Computed values

gas-phase reaction InH2(NCO) → InH2 + NCO / PBE0-D3(BJ) / In-N internuclear distance to the outgoing ligand in the undissociated reactant: 2.048 Å / cumulative Wiberg-Mayer bond order of the leaving ligand to the remaining fragment: 0.73 / relaxed force constant of the cleaved bond, before cleavage: 225 N/m / atoms-in-molecules (AIM) charge on the leaving ligand in the reactant: -0.69 e / D_e (frozen fragment geometries): 411 kJ/mol
diamond cubic Si in Fd-3m, Ge on Si's site next to interstitial H, net spin 1 μB at charge 0 and 0 μB at charge -1, in a metastable form at charge 0 / DD-r²SCAN + one-dimensional multiphonon theory with HSE06 coupling (remark: one charge is never the lowest (negative U); from an extrapolated curve; other routes probably dominate; near or past the s-wave limit, so it only shows fast capture; such values missed their lab check badly, and real capture can be far faster) / σ_p (direct multiphonon, 300 K, q = -1): 4.4e-16 cm²
α-GeTe, chromium incorporated on the germanium sublattice (CrGe) / DD-RSH-CAM / closest chromium–tellurium distance, charge state 0: 2.84 Å / magnitude of the Cr displacement from its lattice site for defect charge 0: 0.21 Å / closest chromium–tellurium distance, charge state -1: 2.91 Å / magnitude of the Cr displacement from its lattice site for defect charge -1: 0.15 Å
rutile TiO₂, (100) film strained 50% of the way to the lattice of IrO2, space group Pnn2, the ideal rutile cell's axes / PBEsol (remark: the same calculation in r2SCAN+rVV10 missed its lab check; functionals give different space groups; the cell is polar, so this may be a frozen ferroelectric's response; r2SCAN+rVV10 missed a lab check of how strain shifts anatase's soft mode; undoped rutile TiO2 comes out much too soft) / soft-mode frequency along the a axis: 154 cm⁻¹ / soft phonon frequency for polarization along b: 157 cm⁻¹ / soft phonon frequency for polarization along c: 198 cm⁻¹ / fractional soft-mode contribution to ε_ion along a: 0.95 / relative contribution of the soft mode to the lattice dielectric constant along b: 0.95 / soft-mode dielectric strength normalised to the sum over all polar phonons (E ∥ c): 0.98
ZrO₂:(In,Nb) in the polar Pca2₁ phase, on 3.12% and 3.12% of cation sites respectively, stress-free, one quasi-random Zr30InNbO64 cell / r²SCAN+rVV10 / ECN(In): 6.6 / average bond length of In: 2.201 Å / ECN(Zr): 6.7 / average bond length of Zr: 2.146 Å / ECN(Nb): 6.4 / average bond length of Nb: 2.043 Å
HCHO/RuAl(100) (Al-terminated) / RPBE//rev-vdW-DF2 (remark: the same calculation in rev-vdW-DF2 missed its lab check on binding energies) / Gibbs free energy change on adsorption (harmonic) at 200 °C and 10 Pa: -0.17 eV / Gibbs free energy change on adsorption (harmonic) at 300 °C and 10 Pa: 0.09 eV / Gibbs free energy change on adsorption (harmonic) at 400 °C and 10 Pa: 0.33 eV
gas-phase reaction Rh(MeCp)(cod) + NH3 → Rh(NH2)(cod) + MeCpH, cod: 1,5-cyclooctadiene / PBE0-D3(BJ) (remark: not checked against measurements; the saddle lies below the separated products; the barrier from the reactants' complex may be much higher) / ΔH^‡ at 298 K for one step, referenced to isolated reactants: 139.7 kJ/mol / ΔS_act at 298 K, 1 bar (one step, reactants at infinite separation): -157 J/(mol K)
hexagonal Zr₅RuSb₃ in P6₃/mcm, r2SCAN structure / r2SCAN / v_F (Fermi-surface average): 2.61 ×10⁵ m/s
aqueous equilibrium [GaCl4]⁻ + Cl⁻ ⇌ [GaCl5]²⁻ / PBE0-D3(BJ)/SMD//B3LYP-D4 with no outer waters (remark: the same calculation in ωB97M-V/SMD missed its lab check; the method's mean absolute error on like measurements is 8.8 log units) / log10 K_assoc at T = 25 °C: -7.7
threefold-coordinated Si atom with one dangling bond and three Si neighbours, near the interface between Si₂N₂O and Si(001), 1.0 Å into the Si from interface 2, total charge +1, reaction: Si-H → bare Si + H in a nearby bond / r²SCAN + transition-state theory with a kT/h prefactor (remark: one path at one site in one model; the products have a lower arrangement; the same calculation in HSE06 missed its lab check) / log10 k_−1 (k_−1 in s⁻¹, reverse step, ZPE-corrected) at 125 °C: 8.7 / log10 k_−1 (k_−1 in s⁻¹, reverse step, ZPE-corrected) at 400 °C: 10.6
gaseous Si(NH2)3, name: triamidosilicon / ωB97X-D3(BJ) / distance from central Si to ligand N: 1.729 Å / angle N-Si-N: 108 °
hexagonal CaPt₅ in P6/mmm / r²SCAN + spin-orbit coupling (remark: not checked against measurements) / squared Drude plasma frequency (ħω_p)² along a: 17.0 eV² / cc component of the squared intraband plasma frequency, (ħω_p,cc)²: 24.1 eV²
O vacancy near the interface of the (001) face of monoclinic HfO₂ on amorphous SiO₂, 2.2 Å into the amorphous SiO2 from interface 1, total charge 0, reaction: Si-Si + H2O → Si-OH + H-Si / r²SCAN+rVV10 (remark: one path at one site in one model; an end point may not be fully relaxed; may include a change elsewhere in the stack; not checked against measurements) / reaction energy: -1.07 eV
normal Ga-O bond near the interface of a-Al₂O₃ on a-InGa₃Zn₂O₈, 0.9 Å into the amorphous InGa3Zn2O8 from interface 2, total charge 0, reaction: Ga-O + H2O → Ga-OH + H-O / r2SCAN (remark: one path at one site in one model; the reactants have a lower arrangement; not checked against measurements) / energy of the initial state with respect to the neutral site plus free H₂O: 0.72 eV
InF₃(01-12), reaction In* + 3 F* + 2 SiCl4(g) → In vacancy + InFCl2(g) + 2 SiFCl3(g) at a top In atom (originally bonded to 6 F), 1.17 nm² cell / HSE06-D3(BJ)//r²SCAN+rVV10 (remark: r2SCAN+rVV10 missed its lab check on which materials etch) / overall reaction energy, normalized per atom removed: 2.57 eV
α-cristobalite SiO2(101) with 2.4 OSiMe3 and 2.4 OH per nm², reaction O-H* + SiMe3(NMe2) → O-SiMe3* + HNMe2 (first ligand exchange), 1.63 nm² cell / HSE06-D3(BJ)//r²SCAN+rVV10 (remark: r2SCAN+rVV10 missed its lab check on barriers) / energy barrier measured from the adsorbed state: 0.61 eV / transition-state energy relative to the separated reactants: 0.09 eV / reverse activation barrier measured from the adsorbed final state: 1.24 eV / overall reaction barrier, maximum energy rise from any state to a subsequent state, including product desorption: 0.61 eV
the gas-phase reaction Al(C2H5)2(CH3O) → AlH(C2H5)2 + HCHO / transition-state theory on PBE0-D3(BJ) with Lindemann falloff (remark: the same calculation in ωB97M-V missed its lab check on main-group rates; the saddle lies below the separated products) / log10(k/s⁻¹) at 300 °C and 100 Pa N₂: -4.4
Si-terminated MnP-type NiSi(001) under a thin melt-quenched TiN layer, layer of 45 atoms per nm², mean of 2 samples, cut with its top layer 0.59 Å above the next (Ni) layer, 103 Å² surface cell / r2SCAN (remark: not checked against measurements; a learned potential made the layer; the bare face reconstructs in this cell; so thin a layer can crystallize, which makes the result depend on the cell) / fraction of reflected electrons with conserved in-plane wavevector: 0.46 / interband reflection fraction for electrons: 0.41
bare Ru(0001), reaction RuO4 → RuO3* + O* at a full inhibitor layer of acetic acid (bound by AcOH → C2H3O2* + ½ H2; 7.6 per nm²), less one molecule per cell,, 1.57 nm² cell / optB88-vdW//r²SCAN+rVV10 (remark: not checked against measurements) / transition-state energy relative to the separated reactants: -2.86 eV / transition-state energy difference between the inhibited and uninhibited surfaces (inhibited − uninhibited, each at its best site): 1.70 eV / energy change of reaction from isolated reactants to adsorbed products: -3.17 eV
gas-phase reaction Zr(NMe2) → Zr + NMe2 / ωB97M(2)//PBE0-D3(BJ) (remark: not checked against measurements; a ground state's spin is unsure; spin-orbit coupling is treated only roughly) / BDE at 298 K: 339.4 kJ/mol
Sn_2 cluster on the bare (0001) surface of θ-TaN with Ta as the outermost layer, lowest flat-lying form / PBEsol / minimum Sn–Sn distance within the cluster: 3.01 Å / shortest interatomic distance to Ta in the surface: 2.84 Å / total Bader charge of the cluster: -0.34 e / net Hirshfeld spin moment of the cluster: 0.0 μ_B / E_adh (vs. isolated cluster at its as-adsorbed geometry, positive if bound): 7.24 eV
PH₃ on bare alpha-Al₂O₃(0001), coverage 0.73 per nm², intact / r²SCAN+rVV10 (remark: not checked against measurements) / adsorption energy (negative if bound): -0.96 eV
InGaZnO₄ (amorphous, quench rate = 3 K/ps), H atom (neighbours In at 1.77 Å (which has 3 O), Ga at 1.94 Å (4 O); nearest O at 2.30 and 2.65 Å) at an O vacancy holding one H (charge 0; as H on metal; the missing O was bonded to 3 In; nearest metals In at 2.1 Å, In at 2.1 Å, In at 2.2 Å, Zn at 2.9 Å and Ga at 3.5 Å) / LAK on r²SCAN geometries (remark: not checked against measurements; a learned potential made the glass; it may ionize in a larger cell; this form is never the stable one in HSE06) / Fermi contact term of the ¹H hyperfine interaction: 105 MHz / principal value of A(¹H) with the smallest magnitude: 103 MHz / intermediate-magnitude principal value of the ¹H hyperfine tensor: 104 MHz / ¹H hyperfine interaction along the principal axis of strongest coupling: 108 MHz
gaseous SbCl3(OH2)⁺, doublet, cation of: aquatrichloroantimony / ωB97X-D3(BJ) / length of the shortest bond between central Sb and ligand Cl: 2.253 Å / maximum Sb–Cl distance (central atom to ligand): 2.288 Å / Sb–O separation: 2.404 Å / smallest ∠(Cl–Sb–Cl): 104 ° / largest chlorine–antimony–chlorine bond angle: 107 ° / smallest ∠(Cl–Sb–O): 87 °